First-principles data

DFT-PBEsol predicts that orthorhombic NbTi3N4 (#25) has a ΔHf of -1.51 eV atom⁻¹. DFT-PBEsol gives trigonal TiLuSbO6 (#149) (in the unit cell of LuHfSbO6) (remark: doubtful: two programs disagree under PBEsol) a total (electronic + ionic) dielectric constant of 31.7. MACE-MPA-0 (machine-learned potential) gives orthorhombic TaAl2LiO6 (#58) (remark: without LO-TO splitting) a highest phonon wavenumber at q = 0 (without LO–TO splitting) of 882 cm-1. DFT (r2SCAN) predicts that tetragonal Al2GaInP4 (#82) has an average volume per atom of 21.6 Å³ per atom. PBEsol+DMFT gives trigonal Sn2TiTe6 (#162) a maximum dynamically screened moment of a d shell in the paramagnetic state of 0.186 μ_B, a highest instantaneous on-site magnetic moment of the d electrons of 1.540 μ_B and a quasiparticle mass renormalisation of 1.046. DFT (r2SCAN) predicts that Zr2CuH2 (I4/mmm) has a crystal density of 6.596 g/cc, a mean NN distance of 2.236 angstrom, an a-axis length of 3.267 angstrom, a unit cell dimension c of 11.70 angstrom and an average distance from the Cu site to its 20 nearest neighbors of 3.123 angstrom. DFT (r2SCAN) gives tetragonal MgZr2ScN (#123) (ε_biax = +2.4% in the (001) plane) (remark: without LO-TO splitting) a highest phonon wavenumber at q = 0 (without LO–TO splitting) of 536 cm-1. DFT-PBEsol predicts that triclinic BiSb3Nb4O16 (#1) (remark: doubtful: the cell isn't fully relaxed) has a directionally averaged hole effective mass (harmonic mean) of 1.450 m₀, a Voigt–Reuss–Hill shear modulus of 35.04 GPa, an E_Hill of 90.55 GPa, a highest Γ-point phonon frequency of the simulation cell of 871.1 cm-1, an enthalpy of mixing ΔH_mix from the P-1 end members BiNbO4 and SbNbO4 of -0.839 meV per atom and a Poisson's ratio (Voigt–Reuss–Hill average) of 0.292. DFT (r2SCAN) predicts that triclinic GaPOTeSe2 (#1) has a crystal density of 4.263 g/cc, a mean NN distance of 1.987 angstrom, an a-axis length of 5.469 angstrom, a lattice parameter b of 5.894 angstrom, a unit cell dimension c of 6.217 angstrom and an average Ga-site bond length (first coordination sphere) of 1.927 angstrom. hybrid DFT (HSE06) gives tetragonal Ga5AlCo4Ir2 (#139) a calculated bandgap energy of 0.00 eV. DFT (r2SCAN) gives Cs4ZnSb2 (R-3m) an effective mass of electrons of 0.29 m₀. DFT-PBEsol predicts that hexagonal NiTiSi (#186) has a near-Fermi-level density of states (DOS, window half-width ≈ 0.2 eV) of 0.321 states/eV per atom, a Voigt–Reuss–Hill shear modulus of 106.0 GPa, an E_Hill of 264.6 GPa, an elastic constant C11 of 342.3 GPa, an elastic constant C12 of 129.2 GPa and an elastic constant C13 of 102.7 GPa. DFT (r2SCAN) gives tetragonal ReAuO4 (#82) (remark: doubtful: it relaxed to a cell whose proportions differ from the given one's by over 8%; without LO-TO splitting) a highest phonon wavenumber at q = 0 (without LO–TO splitting) of 935 cm-1. MACE-MPA-0 (machine-learned potential) gives tetragonal TiSc2Mg (#123) (remark: doubtful: it relaxed to a cell whose proportions differ from the given one's by over 8%) a ΔHf of 0.00 eV atom⁻¹. vdW-DF-cx gives chalcopyrite MgSiP2 a ΔHf of -0.41 eV atom⁻¹. PET-OMAD-S (machine-learned potential) predicts that orthorhombic Li2Cs3Cl5 (#44) has a ΔHf of -1.95 eV atom⁻¹. DFT (r2SCAN) predicts that trigonal SnTlScBr6 (#149) (-1.5% uniaxial deformation along [1-100]) has an average volume per atom of 36.3 Å³ per atom. DFT-PBEsol gives ScZrRuPt (F-43m) (-1% biaxial strain in the (001) plane) a near-Fermi-level density of states (DOS, window half-width ≈ 0.2 eV) of 0.703 states/eV per atom, a ⟨vF⟩ of 4.438 10⁵ m/s, a strain energy per atom of -1.260 meV per atom and an average of the two in-plane principal stresses (tension taken as positive) of 0.746 GPa. DFT-PBEsol predicts that orthorhombic SnBaLi2Te2Se2 (#42) has a softest optical mode frequency at q = 0 (negative if unstable) of 48.19 cm-1. hybrid DFT (HSE06) gives rhombohedral K3Rb3TeS2Se3 (#146) (remark: without LO-TO splitting) a highest phonon wavenumber at q = 0 (without LO–TO splitting) of 373 cm-1. DFT (r2SCAN) predicts that orthorhombic LiRbBr2 (#71) (-0.75% uniaxial deformation along [100]) has an a-axis length of 4.271 angstrom, a lattice parameter b of 7.532 angstrom, a unit cell dimension c of 15.63 angstrom, a crystal density of 3.332 g/cc, a mean NN distance of 2.753 angstrom and a shortest bond length from Br to its first coordination sphere of 2.503 angstrom. DFT (r2SCAN) gives SnNb4Ge5 (R3m) a softest optical mode frequency at q = 0 (negative if unstable) of 13.03 cm-1. DFT (r2SCAN) predicts that hexagonal Ag4PdSr (#187) (under biaxial strain of -3% in the (10-10) plane, other dimensions fixed) has a softest optical mode frequency at q = 0 (negative if unstable) of 51.26 cm-1. DFT-PBEsol gives trigonal PtB (#164) a calculated bandgap energy of 0.00 eV. DFT (r2SCAN) gives rhombohedral AlV3Nb2 (#166) (ε_biax = -2.4% in the (11-20) plane) an average volume per atom of 14.9 Å³ per atom. DFT (r2SCAN) gives AuBiO4 (I-4) (remark: doubtful) a directionally averaged hole effective mass (harmonic mean) of 2.029 m₀. DFT-PBEsol predicts that Ti4AuAg (Cmmm) has an average volume per atom of 16.6 Å³ per atom. mBEEF predicts that Y3Al (Pm-3m) has an average volume per atom of 27.7 Å³ per atom. PET-OMAD-S+D3(BJ) (machine-learned potential) predicts that trigonal TiCdTeO6 (#149) has a B0 of 125 GPa. DFT (r2SCAN) gives orthorhombic AlGa4As2P3 (#44) a calculated direct gap Eg,dir of 1.939 eV. BEEF-vdW gives cubic Al2RuRh (#225) (in the unit cell of RhCoAl2) a calculated bandgap energy of 0.00 eV. DFT (r2SCAN) gives monoclinic Al6Zn3Zr2Hf (#12) a crystal density of 5.998 g/cc, a mean NN distance of 2.849 angstrom, an a-axis length of 9.870 angstrom, a lattice parameter b of 5.753 angstrom, a unit cell dimension c of 7.011 angstrom and a lattice parameter β (conventional cell) of 90.72 degrees.